Calculations on tetragonal BaTe2 (space group I4/mcm) with AFQMC on cohesion (with the RPA's size correction) yield an E_coh (AFQMC) of 3.62 eV per atom and a correlation fraction of the cohesive energy (E_coh^corr/E_coh) of 40 %.

Calculations on ZnIn2SiAs4 (space group I-42m) with AFQMC on cohesion (with the RPA's size correction) yield an E_coh (AFQMC) of 3.168 eV per atom and a correlation fraction of the cohesive energy (E_coh^corr/E_coh) of 51 %.

With AFQMC on cohesion (with the RPA's size correction), we obtain for rhombohedral BiAl(BO3)2 (space group R-3) an E_coh (AFQMC) of 6.00 eV per atom and a correlation fraction of the cohesive energy (E_coh^corr/E_coh) of 34.3 %.

Calculations on tetragonal Al2SnTe (space group I-42d) with AFQMC on cohesion (with the RPA's size correction) yield an E_coh (AFQMC) of 3.43 eV per atom and a correlation fraction of the cohesive energy (E_coh^corr/E_coh) of 42.9 %.

With AFQMC on cohesion (with the RPA's size correction), we obtain for SiSe (space group Pnma) an E_coh (AFQMC) of 3.689 eV per atom and a correlation fraction of the cohesive energy (E_coh^corr/E_coh) of 55 %.

Calculations on Al4C2SeS (space group R3m) with AFQMC on cohesion (with the RPA's size correction) yield an E_coh (AFQMC) of 5.07 eV per atom and a correlation fraction of the cohesive energy (E_coh^corr/E_coh) of 33 %.

Measurements on SnS (Pnma) find a cohesive energy of 682 kJ/mol (heats of formation). With AFQMC on cohesion (with the RPA's size correction), we obtain for herzenbergite (SnS) an E_coh (AFQMC) of 3.768 eV per atom and a correlation fraction of the cohesive energy (E_coh^corr/E_coh) of 54 %.

With AFQMC on cohesion (with the RPA's size correction), we obtain for hexagonal Sr3AlN3 (space group P63/m) an E_coh (AFQMC) of 4.24 eV per atom and a correlation fraction of the cohesive energy (E_coh^corr/E_coh) of 48.2 %.

Calculations on chalcopyrite CuInS2 (space group I-42d) with AFQMC on cohesion (with the RPA's size correction) yield an E_coh (AFQMC) of 3.74 eV per atom and a correlation fraction of the cohesive energy (E_coh^corr/E_coh) of 46 %.

With AFQMC on cohesion (with the RPA's size correction), we obtain for anti-Ruddlesden-Popper Sr4P2O (space group I4/mmm) an E_coh (AFQMC) of 4.081 eV per atom and a correlation fraction of the cohesive energy (E_coh^corr/E_coh) of 38 %.

Calculations on defect chalcopyrite HgGa2S4 with AFQMC on cohesion (with the RPA's size correction) yield an E_coh (AFQMC) of 3.345 eV per atom and a correlation fraction of the cohesive energy (E_coh^corr/E_coh) of 44 %.

With AFQMC on cohesion (with the RPA's size correction), we obtain for stannite CuZn2InS4 (space group I-42m) an E_coh (AFQMC) of 3.48 eV per atom and a correlation fraction of the cohesive energy (E_coh^corr/E_coh) of 41 %.

Calculations on orthorhombic Ca(N3)2 (space group Fddd) with AFQMC on cohesion (with the RPA's size correction) yield an E_coh (AFQMC) of 4.51 eV per atom and a correlation fraction of the cohesive energy (E_coh^corr/E_coh) of 60 %.

Calculations on tetragonal LiAlGeSe4 (space group I-4) with AFQMC on cohesion (with the RPA's size correction) yield an E_coh (AFQMC) of 3.68 eV per atom and a correlation fraction of the cohesive energy (E_coh^corr/E_coh) of 40 %.

Calculations on tetragonal ordered Mg0.5Cd0.5O (space group I41/amd) with AFQMC on cohesion (with the RPA's size correction) yield an E_coh (AFQMC) of 4.113 eV per atom and a correlation fraction of the cohesive energy (E_coh^corr/E_coh) of 40 %.

With AFQMC on cohesion (with the RPA's size correction), we obtain for rhombohedral BaMg2(PO4)2 (space group R-3) an E_coh (AFQMC) of 5.62 eV per atom and a correlation fraction of the cohesive energy (E_coh^corr/E_coh) of 34 %.

Calculations on geikielite (MgTiO3) (space group R-3) with AFQMC on cohesion (with the RPA's size correction) yield an E_coh (AFQMC) of 6.10 eV per atom and a correlation fraction of the cohesive energy (E_coh^corr/E_coh) of 38 %.

With AFQMC on cohesion (with the RPA's size correction), we obtain for LiCaAsO4 (space group Cmcm) an E_coh (AFQMC) of 4.874 eV per atom and a correlation fraction of the cohesive energy (E_coh^corr/E_coh) of 40 %.

Calculations on Ruddlesden-Popper Ba2SnO4 (space group I4/mmm) with AFQMC on cohesion (with the RPA's size correction) yield an E_coh (AFQMC) of 5.233 eV per atom and a correlation fraction of the cohesive energy (E_coh^corr/E_coh) of 40 %.

With AFQMC on cohesion (with the RPA's size correction), we obtain for trigonal CaMg2N2 (space group P-3m1) an E_coh (AFQMC) of 3.89 eV per atom and a correlation fraction of the cohesive energy (E_coh^corr/E_coh) of 45.1 %.

Experimentally, CuCl (F-43m) has a cohesive energy of 143 kcal/mol (four-coordinate structure). Calculations on zinc-blende CuCl (space group F-43m) with AFQMC on cohesion (with the RPA's size correction) yield an E_coh (AFQMC) of 3.16 eV per atom and a correlation fraction of the cohesive energy (E_coh^corr/E_coh) of 40 %.

Measurements on Te (P3121) find a cohesive energy of 46 kcal/mol (0 K). With AFQMC on cohesion (with the RPA's size correction), we obtain for trigonal Te (space group P3121) an E_coh (AFQMC) of 2.359 eV per atom and a correlation fraction of the cohesive energy (E_coh^corr/E_coh) of 95 %.

Calculations on T2-MgAl2C2 (space group P-3m1) with AFQMC on cohesion (with the RPA's size correction) yield an E_coh (AFQMC) of 4.956 eV per atom and a correlation fraction of the cohesive energy (E_coh^corr/E_coh) of 34 %.

Calculations on tetragonal Cu2HgBr4 (space group I-42m) with AFQMC on cohesion (with the RPA's size correction) yield an E_coh (AFQMC) of 2.42 eV per atom and a correlation fraction of the cohesive energy (E_coh^corr/E_coh) of 46.1 %.